DFT results

Task: estimate the r2SCAN result for SrAuSi3 (I4mm, No. 107).
Answer: cohesion energy 4.21 eV atom⁻¹

Task: estimate the r2SCAN result for WTe2 (Pmn21).
Answer: cohesion energy 4.29 eV atom⁻¹

Q: What does r2SCAN+rVV10 give for LuCo3B2 (P6/mmm, No. 191)?
A: The cohesion energy is 5.82 eV atom⁻¹.

Q: What does r2SCAN+rVV10 give for AgIO3 (Pca2_1, No. 29)?
A: The cohesion energy is 3.00 eV atom⁻¹.

Task: estimate the r2SCAN+rVV10 result for YAl2 (Fd-3m, No. 227).
Answer: cohesion energy 4.53 eV atom⁻¹

Task: estimate the AFQMC result for rhombohedral SbI3 (R-3, No. 148) (at the r2SCAN+rVV10 geometry).
Answer: cohesion energy 2.13 eV atom⁻¹
In the lab, it shows a cohesive energy of 1.73 eV per atom (heats of formation).

Q: What does r2SCAN+rVV10 give for BaSi2O5 (Pnma, No. 62)?
A: The cohesion energy is 6.48 eV atom⁻¹.

Task: estimate the r2SCAN+rVV10 result for Tl6SeI4 (P4/mnc, No. 128).
Answer: cohesion energy 2.71 eV atom⁻¹

Task: estimate the r2SCAN result for CdCl2-type MnCl2.
Answer: cohesion energy 3.56 eV atom⁻¹
Measurements on it find a cohesive energy of 3.5 eV per atom (heats of formation).

Task: estimate the r2SCAN result for ZrCl4 (P2/c).
Answer: cohesion energy 4.26 eV atom⁻¹
As measured, it has a cohesive energy of 4.28 eV per atom (heats of formation).

Task: estimate the r2SCAN result for LaNi (Cmcm, No. 63).
Answer: cohesion energy 4.56 eV atom⁻¹

Task: estimate the r2SCAN result for filled skutterudite CeOs4P12.
Answer: cohesion energy 5.25 eV atom⁻¹

Q: What does r2SCAN+rVV10 give for NbI5 (P-1, No. 2)?
A: The cohesion energy is 2.87 eV atom⁻¹.

Q: What does r2SCAN give for spinel CdFe2O4 (Fd-3m)?
A: The cohesion energy is 4.62 eV atom⁻¹.

Q: What does r2SCAN give for double perovskite La2MgTiO6?
A: The cohesion energy is 6.69 eV atom⁻¹.

Q: What does r2SCAN give for gamma-CuCl?
A: The cohesion energy is 3.13 eV atom⁻¹.
In the lab, it shows a cohesive energy of 596 kJ/mol (heats of formation).

Q: What does r2SCAN give for orthorhombic SiP (Cmc2_1, No. 36)?
A: The cohesion energy is 4.22 eV atom⁻¹.

Task: estimate the r2SCAN result for CeWO4Cl (Pc, No. 7).
Answer: cohesion energy 6.33 eV atom⁻¹

Q: What does r2SCAN give for Pb4Ga4GeS12 (P-421c)?
A: The cohesion energy is 3.68 eV atom⁻¹.

Q: What does r2SCAN give for α-Fe2O3 (R-3c)?
A: The cohesion energy is 5.25 eV atom⁻¹.
As measured, Fe2O3 (R-3c) has a cohesive energy of 4.97 eV per atom.

Task: estimate the r2SCAN result for monoclinic InNbO4.
Answer: cohesion energy 5.88 eV atom⁻¹

Task: estimate the r2SCAN result for spinel Co3O4.
Answer: cohesion energy 5.01 eV atom⁻¹
As measured, Co3O4 (Fd-3m) has a cohesive energy of 3162 kJ/mol (298.15 K, atomisation enthalpy at 298 K).

Task: estimate the r2SCAN result for Fe4O5 (Cmcm).
Answer: cohesion energy 5.15 eV atom⁻¹

Task: estimate the r2SCAN result for Ru2Si3 (Pbcn, No. 60).
Answer: cohesion energy 5.94 eV atom⁻¹